{"formula": "Hg2SiGeN4", "sg": "P3m1", "case": "periodic 2/2 multilayer", "xc": "DFT-PBEsol", "calculated density [g/cm3]": 8.924, "mean nearest-neighbour (NN) spacing [Å]": 1.897, "a-axis length [Å]": 3.181, "cell length c [Å]": 23.70, "⟨d_NN⟩ for Si [Å]": 1.638}
{"formula": "CoPdNi", "sg": "P3m1", "xc": "PET-OMat-S (machine-learned potential)", "V/N [Å3/atom]": 12.5}
{"formula": "NbCoPtAl", "sg": "Pmmm", "xc": "MACE-MPA-0 (machine-learned potential)", "V/N [Å3/atom]": 14.4}
{"formula": "TiCuNiAl", "sg": "P4mm", "xc": "WC", "V/N [Å3/atom]": 12.9}
{"formula": "B2 CrFe", "case": "periodic 1/1 multilayer", "xc": "DFT-PBEsol", "formation energy per atom [eV per atom]": 0.17}
{"formula": "Cu2PdSn", "sg": "Pmn2_1", "xc": "PET-OMat-S (machine-learned potential)", "formation energy per atom [eV per atom]": -0.21}
{"formula": "TiMoN2", "sg": "P-6m2", "xc": "DFT (r2SCAN)", "calculated energy gap [eV]": 0.00}
{"formula": "PdSnTe2", "sg": "P2_1/m", "xc": "DFT-PBEsol", "calculated density [g/cm3]": 7.381, "mean nearest-neighbour (NN) spacing [Å]": 2.685, "a-axis length [Å]": 6.883, "b [Å]": 4.450, "cell length c [Å]": 7.314, "β angle of the conventional unit cell [degrees]": 105.3}
{"formula": "ZrNbCN", "sg": "R3m", "xc": "DFT-PBEsol", "a-axis length [Å]": 3.186, "cell length c [Å]": 15.67, "calculated density [g/cm3]": 7.604, "mean nearest-neighbour (NN) spacing [Å]": 2.233, "avg. distance from Nb to its 6 NNs [Å]": 2.229}
{"formula": "Sb4S2TeSeI4", "sg": "Pm", "case": "1 + 1 superlattice", "xc": "PBE+D3(BJ)", "effective mass of electrons [m0]": 0.29}
{"formula": "NaLiTeSe", "sg": "P3m1", "case": "periodic 2/2 multilayer", "xc": "DFT-PBEsol", "highest Gamma-point phonon wavenumber of the calculated cell [cm⁻¹]": 245.1}
{"formula": "TaNbW2C2N2", "sg": "Pmm2", "case": "periodic 3/3 multilayer", "xc": "DFT (r2SCAN)", "formation energy per atom [eV per atom]": -0.76}